Computed values

clean Si(111) (2×2) surface with adatoms and rest atoms, etch step SF6(g) → 2 F (each on 1 Si) + SF4 (near the surface, with no covalent bond to it), with the surface's Si-Si parted (SF6 breaking its S-F bond), 1.54 nm² cell / RPBE//r²SCAN+rVV10 (remark: not checked against measurements) / adsorption energy before reaction (negative if bound): 0.13 eV / energy change from the separated reactants to the product: -4.10 eV
adsorbate-free α-quartz SiO2(0001) slab capped by siloxane linkages, reaction H2 → H* + H* (dissociative adsorption), 1.44 nm² cell / HSE06-D3(BJ)//r²SCAN+rVV10 with a CCSD(T) cluster correction (remark: not checked against measurements) / reactant adsorption energy (negative if bound): -0.05 eV
In2O3(111) (bixbyite, hydroxylated, 3.4 bridging OH per nm²), reaction O-InMe2* + N2O → O-InMe(OMe)* + N2 (oxidant's insertion; following O-H* + InMe3 → O-InMe2* + CH4; the grafted In is bonded to one O and one OH of the surface), 1.78 nm² cell / HSE06-D3(BJ)//r²SCAN+rVV10 (remark: not checked against measurements) / reactant adsorption energy (negative if bound): -0.36 eV / final-state energy with the by-product desorbed, referenced to the isolated reactants: -2.65 eV / energy change on going from infinitely separated reactants to surface-bound products, before any desorb: -2.81 eV / desorption energy of the gas-phase product: 0.16 eV
2×1-reconstructed clean Ge(001), reaction GeH3SiH3(g) → GeH3* + SiH3* (dissociative adsorption; the two halves go to facing atoms of two dimer rows) at whichever two nearby dimer atoms give the lowest path (bare Ge and bare Ge), 2.56 nm² cell / HSE06-D3(BJ)//r²SCAN+rVV10 (remark: not checked against measurements) / adsorption energy before reaction (negative if bound): -0.78 eV / energy change on going from the separated reactants to the product: -1.67 eV / E(product, best site found) − E(separated reactants): -2.13 eV
α-AlF3(01-12) at the pentacoordinated surface site, ligand transfer F* + SiBr4 → Br* + SiFBr3, which hands Br to a top Al atom (originally bonded to 5 F), 1.92 nm² cell / HSE06-D3(BJ)//r²SCAN+rVV10 (remark: not checked against measurements) / adsorption energy before reaction (negative if bound): -0.66 eV / E(adsorbed products) − E(separated reactants): -0.43 eV
LiF surface with (100) orientation, ligand transfer F* + Ga(NMe2)3 → NMe2* + GaF(NMe2)2, which hands NMe2 to a top Li atom (originally bonded to 5 F), 1.18 nm² cell / rev-vdW-DF2//r²SCAN+rVV10 (remark: not checked against measurements) / adsorption energy before reaction (negative if bound): -0.78 eV / energy change of reaction at infinite separation of reactants and products, using the lowest-energy form of the surface found: 2.21 eV
Si0.5Ge0.5(100)(2×1) with two F per dimer (one on each atom), etch step F2(g) → F (on a further Ge and a further Ge) + F (on the site's neighbour Ge), with the surface's Ge-Ge parted (the first reaction of F2 near the Si-Ge back bond of (*Ge)(*GeF)(*Si)SiF), near the site: one Ge that starts bonded to Si at 2.39, Ge at 2.44, Ge at 2.44 and Ge at 2.45 Å, 1.22 nm² cell / rev-vdW-DF2//r²SCAN+rVV10 (remark: not checked against measurements; one random arrangement of the alloy) / reactant adsorption energy (negative if bound): -0.22 eV / E_rxn (product minus isolated reactants): -4.61 eV
NH2/NH-terminated β-Si3N4(0001) (6.0 and 6.0 nm⁻², respectively), reaction N-Ta(NMe2)4* + N2H4 → N-Ta(NMe2)3(NHNH2)* + HNMe2 (co-reactant's ligand exchange; following N-H* + Ta(NMe2)5 → N-Ta(NMe2)4* + HNMe2; the grafted Ta is bonded to one NH of the surface), 1.50 nm² cell / HSE06-D3(BJ)//r²SCAN+rVV10 with a ωB97M-V cluster correction (remark: not checked against measurements) / reactant adsorption energy (negative if bound): -0.52 eV / final-state energy with the by-product desorbed, referenced to the isolated reactants: 0.40 eV / energy change on going from infinitely separated reactants to surface-bound products, before any desorb: 0.29 eV / desorption energy of the gas-phase product: 0.11 eV
bare α-Al2O3(0001), reaction AlMe2(OiPr) → AlMe(OiPr)* + Me* (dissociative adsorption), 1.37 nm² cell / RPBE//r²SCAN+rVV10 (remark: not checked against measurements) / reactant adsorption energy (negative if bound): -2.96 eV / relative energy of the product (non-interacting reactants taken as zero): -3.10 eV / ΔEr (separated reactants → product) at the best site found: -3.06 eV
InP(110) clean surface, reaction ZnEt2 → ZnEt* + Et* (dissociative adsorption), 1.47 nm² cell / RPBE//r²SCAN+rVV10 (remark: not checked against measurements) / adsorption energy before reaction (negative if bound): 0.36 eV / energy change on going from the separated reactants to the product: -0.31 eV / E(product, best site found) − E(separated reactants): -0.36 eV
clean (110) surface of GaSb, reaction Ga(CH3)3(g) → Ga(CH3)2* + CH3* (dissociative adsorption; Ga(CH3)2 goes to the Sb atom and CH3 to the Ga atom) at two bonded surface atoms (bare Ga and bare Sb), 1.58 nm² cell / RPBE//r²SCAN+rVV10 (remark: not checked against measurements) / adsorption energy before reaction (negative if bound): 0.19 eV / energy change on going from the separated reactants to the product: -0.04 eV
clean InN(0001) 2x2, In adatom model, reaction Ga(C2H5)3(g) → Ga(C2H5)2* + C2H5* (dissociative adsorption; Ga(C2H5)2 goes to the In adatom and C2H5 to the In rest atom) at an adatom and the nearest rest atom (bare In and bare In), 1.30 nm² cell / r²SCAN+rVV10 (remark: not checked against measurements) / adsorption energy before reaction (negative if bound): -1.48 eV / energy change on going from the separated reactants to the product: -1.49 eV
bare Au(111), reaction AlMe3 → AlMe2* + Me* (dissociative adsorption), 1.16 nm² cell / r²SCAN+rVV10 (remark: not checked against measurements) / adsorption energy before reaction (negative if bound): -1.03 eV / energy change on going from the separated reactants to the product: -1.06 eV
pristine GaAs(110), etch step *GaBr + Br2(g) → *GaBr-Br + Br (on 1 As), where Br is shared with Ga (Br2 splitting its Br-Br bond; once the site has reacted with 1 Br2), 1.35 nm² cell / HSE06-D3(BJ)//r²SCAN+rVV10 (remark: not checked against measurements) / reactant adsorption energy (negative if bound): -0.84 eV / E_rxn (product minus isolated reactants): -1.71 eV
bare RuO2(110), reaction H2S → SH* + H* (dissociative adsorption), 1.18 nm² cell / rev-vdW-DF2//r²SCAN+rVV10 (remark: not checked against measurements; its electronic state is in doubt; r2SCAN+rVV10's magnetism here may be an artefact) / adsorption energy before reaction (negative if bound): -1.35 eV / energy change on going from the separated reactants to the product: -1.87 eV
otherwise H-passivated C(111) diamond surface, reaction H(g) + SiH3* → SiH2* + H2(g) (abstraction by a radical) at a surface C atom, a neighbouring C bears H, 0.88 nm² cell / ωB97M-V//r²SCAN+rVV10 with a CCSD(T) cluster correction (remark: not checked against measurements) / adsorption energy before reaction (negative if bound): 0.07 eV / energy change on going from the separated reactants to the separated products: -0.67 eV / reaction energy excluding product desorption (separated reactants to adsorbed products): -0.73 eV / desorption energy of the gaseous product: 0.06 eV
bare In0.5Ga0.5As(110), etch step *AsH + HF(g) → F (on 1 Ga) + *AsH-H (HF splitting its H-F bond; once the site has reacted with 1 HF), 1.46 nm² cell / r²SCAN+rVV10 (remark: not checked against measurements; the alloy is an ordered stand-in) / reactant adsorption energy (negative if bound): -1.11 eV / E_rxn (product minus isolated reactants): -0.07 eV
bare monoclinic WO3(001), reaction HfCl4 → HfCl3* + Cl* (dissociative adsorption), 1.08 nm² cell / rev-vdW-DF2//r²SCAN+rVV10 (remark: not checked against measurements) / adsorption energy before reaction (negative if bound): -1.22 eV / energy change on going from the separated reactants to the product: -0.80 eV
Ge(001)-(2×1)-H surface, reaction AsH3(g) + H* → AsH2* + H2(g) (exchange with a surface group; the two bonds swap partners) at a surface Sn atom next to Ge, 2.56 nm² cell / rev-vdW-DF2//r²SCAN+rVV10 (remark: not checked against measurements) / adsorption energy before reaction (negative if bound): -0.18 eV / energy change on going from the separated reactants to the separated products: -0.71 eV / reaction energy excluding product desorption (separated reactants to adsorbed products): -0.73 eV / desorption energy of the gaseous product: 0.03 eV
clean MgO(100) surface, ligand transfer O* + CF4 → O-CF3* + F*, which hands F to a top Mg atom (originally bonded to 5 O), 1.41 nm² cell / rev-vdW-DF2//r²SCAN+rVV10 (remark: not checked against measurements) / adsorption energy before reaction (negative if bound): -0.16 eV / energy change from the separated reactants to the product: -0.47 eV
amorphous HfO2 with 6.7 OH groups per square nanometer, reaction O-H* + Zr(NMe2)4 → O-Zr(NMe2)3* + HNMe2 (first ligand exchange), 1.19 nm² cell / rev-vdW-DF2//r²SCAN+rVV10 (remark: not checked against measurements; one patch of a glass that a learned potential made) / adsorption energy before reaction (negative if bound): -1.86 eV / energy change on going from the separated reactants to the separated products: -1.64 eV / reaction energy at the most stable site found, from separated reactants to separated products: -2.00 eV / reaction energy excluding product desorption (separated reactants to adsorbed products): -2.36 eV / desorption energy of the gaseous product: 0.72 eV
fluorinated wurtzite ZnO(10-10), with 11.9 F per nm², etch step HBr(g) → Br (on 2 Zn) + H (on 1 O), with the surface's O-Zn formed, and F-Zn and O-Zn parted (HBr splitting its H-Br bond, starting over Zn and O), 1.34 nm² cell / r²SCAN+rVV10 (remark: not checked against measurements; the surface is metastable, as it has a lower form) / reactant adsorption energy (negative if bound): -0.38 eV / E_rxn (product minus isolated reactants): -1.29 eV
otherwise adsorbate-free GaN(10-10) surface, reaction NH3(g) + CH3* → NH2* + CH4(g) (exchange with a surface group; the molecule's H atom bonds to the surface group's C atom, and the rest of the molecule stays on the surface) at a surface In atom next to N, a neighbouring N bears H, 1.32 nm² cell / HSE06-D3(BJ)//r²SCAN+rVV10 (remark: not checked against measurements) / adsorption energy before reaction (negative if bound): -1.62 eV / energy change on going from the separated reactants to the separated products: -0.56 eV / reaction energy excluding product desorption (separated reactants to adsorbed products): -0.86 eV / desorption energy of the gaseous product: 0.29 eV